Calculated properties

Compound, Space group, Case, Functional, Remark, EA [eV]
Li2Ba2ZrS5, C2/m, "(010) surface, 4.0 Å film", optB88-vdW, -, 3.05
AsSeCl, -, isolated sheet, DFT-PBEsol, -, 4.63
Sr2SnO2S2(010) slab, C2/m, 3.8 Å film, DFT-PBEsol, -, 3.42
MgHgZn2Te4, P3m1, "(11-20) surface, 8.8 Å film", DFT-PBEsol, -, 3.69
MgYCuP2, P3m1, "(11-20) surface, 4.0 Å film", r2SCAN+D3(BJ), -, 2.73
SnSe, -, "film, in (110) orientation,, about 8 Å thick, with S for the outermost Se", DFT-PBEsol, -, 3.88
Mo3S5Te, -, "substitutional iodine impurity at the sulfur site (site 3 of 5) in a sheet, 1 in 15", r2SCAN+D3(BJ), doubtful, 4.10
CrPO5, P4/n, "isolated sheet, 1 layer", HISS, -, 5.23
RbClF, I4/mmm, "(110) surface, 8.4 Å film", MS-PBEl, -, 2.34
SnPS3, R-3, "isolated sheet, 2 layers", HSEsol, -, 4.00
LuSbI6, C2, "isolated sheet, 1 layer", rVV10, -, 3.71
Pb3Sn2S3Se2(110) slab, I4mm, 5.9 Å film, WC, -, 3.05
Sn5SSe4, I4/mmm, "(100) surface, 8.4 Å film", DFT-PBEsol, -, 3.90
PbB2Se4(100) slab, I422, 14.8 Å film, DFT (LDA), -, 4.22
MgCuZn2Se4(100) slab, I-42m, 11.2 Å film, DFT-r2SCAN, -, 3.84
Ag2SnSe3(010) slab, Fdd2, 19.2 Å film, N12-SX, -, 4.66
Pb2Sn4S3Se3(110) slab, P2/m, 3.6 Å film, vdW-DF2, -, 4.31
FrTl2Cl3(100) slab, I4/mmm, 9.4 Å film, r2SCAN+SOC, -, 2.04
GdFeO3-type BiMnO3(100) slab, -, 8.4 Å film, HISS, doubtful: this k-mesh is coarse for a metal, 4.22
LaAuS2(010) slab, C2/m, 11.5 Å film, HSE03, -, 3.26
SrGaSiH(11-20) slab, P3m1, 8.3 Å film, DFT-PBEsol, -, 3.55
TiSi3C4(010) slab, Cm, 7.8 Å film, DFT-HSE06, -, 3.42
CdI2-type SiS2, -, "isolated sheet, 3 layers", HISS, -, 4.72
ZrSnS4, P21/m, "sheet, 2 layers", r2SCAN+rVV10, -, 5.36